DFT results

CH3(ads) on θ-CuAl2(001) (Al-term., 21.9 Cu/nm² preadsorbed) (1.46 nm² surface supercell) was studied in rev-vdW-DF2 (remark: this method missed its lab check on clean surfaces; the surface itself rearranges; the layer rearranges into a lower form than its reference; the layer has a lower arrangement that the search missed; the layer is metastable), where its adsorption energy (negative if bound) equals -1.55 eV and its change in adsorption energy from the clean surface (positive if weaker) equals 0.72 eV. Within RPBE//rev-vdW-DF2, atomic chlorine on the aluminum/scandium-terminated Al3Sc(111) surface precovered with nitrogen at 12.1 atoms/nm² (1.16 nm² surface supercell) (remark: the same calculation in rev-vdW-DF2 missed its lab check on clean surfaces; the surface itself rearranges; the layer rearranges into a lower form than its reference; the layer has a lower arrangement that the search missed; may include a further rebuilding of the surface) is found to have an adsorption energy (negative if bound) of -4.30 eV and a change in adsorption energy from the clean surface (positive if weaker) of -0.78 eV. Within ωB97M-V//r²SCAN+rVV10, HNEtMe adsorbed on α-quartz SiO2(0001) with 9.7 geminal silanols per nm² (not dissociated, surface concentration 0.70E14 cm-2) (remark: the same calculation in r2SCAN+rVV10 missed its lab check; at best metastable, as a reacted form is lower in r2SCAN+rVV10) is found to have an adsorption energy (negative if bound) of -0.69 eV. acetylacetone (enol) adsorbed on Si(110), with one H on each top Si atom (not dissociated, surface concentration 0.80E14 cm-2) was studied in r²SCAN+rVV10 (remark: not checked against measurements; at best metastable, as a reacted form is lower in r2SCAN+rVV10), where its adsorption energy (negative if bound) equals -0.40 eV. Within optB88-vdW//rev-vdW-DF2, H2O adsorbed on Si-terminated tetragonal MoSi2(112) precovered with 12.1 O per nm² (1.24 nm² cell) (remark: the same calculation in rev-vdW-DF2 missed its lab check on clean surfaces; the surface itself rearranges; the layer has a lower arrangement that the search missed; may include a further rebuilding of the surface) is found to have an adsorption energy (negative if bound) of -1.32 eV and a change in adsorption energy from the clean surface (positive if weaker) of -0.90 eV. SiCl4 adsorbed on H-terminated 4H-SiC(0001), with one H on each top Si atom (not dissociated, surface concentration 1.02E14 cm-2) was studied in HSE06-D3//r²SCAN+rVV10 (remark: not checked against measurements), where its adsorption energy (negative if bound) equals -0.44 eV. Within RPBE-D3//r²SCAN+rVV10, CH3F adsorbed on β-Si3N4(0001) with 6.0 NH2 and 6.0 NH per nm² (coverage 0.67 per nm², intact) (remark: not checked against measurements) is found to have an adsorption energy (negative if bound) of -0.26 eV. Ti(NMe2)4 adsorbed on a free monolayer of MoS2 (coverage 0.72 per nm², intact) was studied in ωB97M-V//r²SCAN+rVV10 (remark: not checked against measurements), where its adsorption energy (negative if bound) equals -0.81 eV. NH3 adsorbed on the bare a-Al2O3 surface (a = amorphous) (not dissociated, surface concentration 0.90E14 cm-2) was studied in HSE06-D3//r²SCAN+rVV10 (remark: not checked against measurements; one small patch, and a learned potential made the glass), where its adsorption energy (negative if bound) equals -1.56 eV. atomic Cl adsorbed on hydroxylated monoclinic HfO2(-111), with 2.3 terminal OH and 2.3 bridging OH per nm² (coverage 0.76 per nm²) was studied in rev-vdW-DF2//r²SCAN+rVV10 (remark: not checked against measurements), where its adsorption energy (negative if bound) equals -1.30 eV and its adsorption energy (against half a free Cl2 molecule) equals 0.11 eV. AlH2(N(CH3)2) adsorbed on W(110) was studied in optB88-vdW//rev-vdW-DF2 (remark: the same calculation in rev-vdW-DF2 missed its lab check), where its adsorption energy (negative if bound) equals -3.30 eV and its formation energy (against Al(s), CH4(g), NH3(g) and H2(g)) equals -1.15 eV. atomic N adsorbed on hydroxylated monoclinic ZrO2(-111), with 4.5 bridging OH per nm² (coverage 0.75 per nm²) was studied in r²SCAN+rVV10 (remark: not checked against measurements), where its adsorption energy (negative if bound) equals -1.58 eV and its adsorption energy (against half a free N2 molecule) equals 3.22 eV. nitrogen atom bound to the bare copper(100) surface (coverage of 0.99 × 10¹⁴ cm⁻²) was studied in r²SCAN+rVV10 (remark: this method missed its lab check), where its adsorption energy (negative if bound) equals -4.63 eV and its adsorption energy (against half a free N2 molecule) equals 0.16 eV. surface-bound Co(CH2CHCH2)(CO)3 on silicon-terminated CoSi2(111) was studied in r²SCAN+rVV10//rev-vdW-DF2 (remark: the same calculation in rev-vdW-DF2 missed its lab check; an adsorbed state has a lower form, perhaps behind a barrier), where its adsorption energy (negative if bound) equals -0.62 eV and its formation energy (against Co(s), CH4(g), H2O(g) and H2(g)) equals 9.80 eV. Within vdW-DF2, Al(CH3)3 on a clean Mo(110) slab (not dissociated, surface concentration 0.89E14 cm-2) (remark: the same calculation in r2SCAN+rVV10 missed its lab check; counts from the monomer, though the vapour can be largely dimers; at best metastable, as a reacted form is lower in r2SCAN+rVV10) is found to have an adsorption energy (negative if bound) of -0.84 eV. Within RPBE//rev-vdW-DF2, Si/Ti-terminated Ti5Si3(0001) with adsorbed SiH2Cl2 (remark: the same calculation in rev-vdW-DF2 missed its lab check; its magnetic state may differ from rev-vdW-DF2's; the program warned about an electronic state; some starts fell apart, so it may be short-lived) is found to have an adsorption energy (negative if bound) of -1.68 eV and a formation energy (against HCl(g), SiH4(g) and H2(g)) of -3.10 eV.